Formula; Symmetry; Theory; Result
Rb2NaVCl6; Fm-3m; r2SCAN+U+rVV10; V magnetic moment 1.74 μ_B
Eu2NiPdGa4; Amm2; DFT-r2SCAN; Ni magnetic moment -0.05 μ_B
Rb2LiCrS4; Fddd; r2SCAN+rVV10; "Cr magnetic moment 1.11 μ_B; S magnetic moment -0.05 μ_B"
Ra2BiIrO6; Fm-3m; DFT-r2SCAN; "Ir magnetic moment 0.86 μ_B; O magnetic moment 0.12 μ_B"
CaNi2F6; P-31m; r2SCAN+U; "Ni magnetic moment 1.75 μ_B; F magnetic moment 0.06 μ_B"
Na2LiVBr6; R3; r2SCAN+U+rVV10; V magnetic moment 1.86 μ_B
Co3Ni2Pt4; C2/m; DFT-r2SCAN; Ni magnetic moment 0.91 μ_B
YFeIr; Imma; DFT-r2SCAN; "Y magnetic moment -0.20 μ_B; Fe magnetic moment 2.91 μ_B; Ir magnetic moment 0.33 μ_B"